Computed values

r²SCAN+rVV10 gives a surface Ti atom (bonded to 7 Si, and to Cl and 2 Si of the adsorbate; 0.1 Å above the adsorbate-free surface's top heavy atom) beside reacted Si2Cl6 (split into Cl2Si2 (on Si and Ti), 3 × Cl (on Ti) and Cl (on Si and Ti)) on bare C54-TiSi2(001) (coverage 0.64 per nm²) (remark: the thin slab distorts; the surface is metastable, as it has a lower form; other products may be lower) a shortest Ti-Si bond distance of 2.62 angstrom, a length of the longest titanium–silicon bond of 2.91 angstrom, a surface–adsorbate Ti–Cl bond length of 2.47 angstrom, a length of the shortest titanium–silicon bond to the adsorbate of 2.77 angstrom and a longest surface–adsorbate Ti–Si bond of 2.89 angstrom.